Calculated properties

Cd_W defect in a free-standing 2H-WS2 monolayer | rev-vdW-DF2 (remark: a lower bound, as the guest's own compounds aren't counted; not checked against measurements) | neutral defect formation energy under W-rich conditions, with μ_Cd referenced to hcp Cd 5.75 eV | neutral defect formation energy under S-rich conditions, with μ_Cd referenced to hcp Cd 3.26 eV
Co on Mo's site beside an adatom of H in free-standing monolayer 2H-MoS2 | HSE06 (remark: a hybrid suits the metal reservoir poorly; not checked against measurements) | formation energy when neutral (from hcp Co, H2 gas and bcc Mo) 4.04 eV
P on Se's site in free-standing monolayer WSe2 (2H) under 2% biaxial tension | r²SCAN+rVV10 (remark: not checked against measurements) | formation energy when neutral (from black P and solid Se) 1.44 eV
Mg on B's site beside a vacancy of N in free-standing monolayer h-BN | r²SCAN+rVV10 (remark: depends on the cell's size; a lower bound, as the guest's own compounds aren't counted; not checked against measurements) | neutral defect formation energy under B-rich conditions, with μ_Mg referenced to hcp Mg 5.39 eV | neutral defect formation energy under N-rich conditions, with μ_Mg referenced to hcp Mg 5.39 eV
monolayer puckered SnS (free-standing) containing F_S | rev-vdW-DF2 (remark: a carrier spreads over the cell; its spin or shape changed in this method; a lower bound, as the guest's own compounds aren't counted; not checked against measurements) | neutral-state formation energy, Sn-rich, relative to F2 gas for F -2.31 eV | neutral-state formation energy, S-rich, relative to F2 gas for F -1.48 eV
Ga_Mo defect in a free-standing 2H-MoTe2 monolayer | HSE06 (remark: not checked against measurements) | formation energy when neutral (from solid Ga and bcc Mo) 3.04 eV